{"compound": "hexagonal Ta₃In", "space_group": "No. 194", "method": "HSE06", "calculated band gap [eV]": 0.00}
{"compound": "tetragonal BaSr₃Cl₄F₄", "space_group": "No. 107", "method": "SevenNet-0 (machine-learned potential)", "second-order elastic constant C44 [GPa]": 13.12, "νH": 0.370, "longitudinal wave velocity of the polycrystalline aggregate [km s⁻¹]": 4.173, "polycrystalline transverse sound velocity [km s⁻¹]": 1.897, "Debye temperature (elastic) [K]": 222.3}
{"compound": "BiSc3Te6", "space_group": "R3m", "method": "r2SCAN+rVV10", "E_f [eV atom⁻¹]": -1.11}
{"compound": "EuAg4Sb2", "space_group": "R-3m", "method": "r²SCAN", "remark": "without LO-TO splitting", "highest-frequency Γ mode without LO–TO splitting [cm⁻¹]": 142}
{"compound": "tetragonal Mg₂Hf₃ZrIn₆", "space_group": "No. 107", "method": "optB86b-vdW", "density of electronic states g(E) within roughly 0.4 eV on either side of the Fermi level [states/eV per atom]": 0.556}
{"compound": "orthorhombic TaW₅Li₄", "space_group": "No. 65", "method": "PBEsol", "calculated band gap [eV]": 0.00}
{"compound": "orthorhombic NaLi₅Br₂I₄", "space_group": "No. 65", "method": "AM05", "remark": "doubtful: it includes the strain energy of another functional's geometry", "E_f [eV atom⁻¹]": -1.35}
{"compound": "trigonal InGaPBi", "space_group": "No. 156", "method": "PET-OMAD-S (machine-learned potential)", "V/N [A^3/atom]": 28.2}
{"compound": "CaNbP", "space_group": "P4/nmm", "method": "LDA", "remark": "doubtful: it includes the strain energy of another functional's geometry", "E_f [eV atom⁻¹]": -0.89}
{"compound": "rhombohedral Au₂Ag₃", "space_group": "No. 166", "method": "SevenNet-l3i5 (machine-learned potential)", "second-order elastic constant C44 [GPa]": 17.38, "νH": 0.420, "longitudinal wave velocity of the polycrystalline aggregate [km s⁻¹]": 3.248, "polycrystalline transverse sound velocity [km s⁻¹]": 1.204, "Debye temperature (elastic) [K]": 155.2}
{"compound": "tetragonal ScZrGa", "space_group": "No. 107", "method": "HSE06", "V/N [A^3/atom]": 20.6}
{"compound": "tetragonal BaSrAu₂", "space_group": "No. 123", "method": "LDA+SOC", "density of electronic states g(E) within roughly 0.2 eV on either side of the Fermi level [states/eV per atom]": 0.789}
{"compound": "rhombohedral InGa₃Al₃As₇", "space_group": "No. 160", "method": "r²SCAN", "E_f [eV atom⁻¹]": -0.51}
{"compound": "tetragonal B₄P₂BiSb", "space_group": "No. 115", "method": "HISS", "V/N [A^3/atom]": 14.7}
{"compound": "orthorhombic In₂TlAl₂Sb₅", "space_group": "No. 44", "method": "SCAN+rVV10", "E_f [eV atom⁻¹]": -0.10}
{"compound": "monoclinic Ti₂Mo₂C₃", "space_group": "No. 12", "system": "in the unit cell of Ti₂Cr₂C₃", "method": "PBEsol", "lowest optical-branch frequency at the BZ center (negative for an imaginary mode) [cm⁻¹]": 176.5}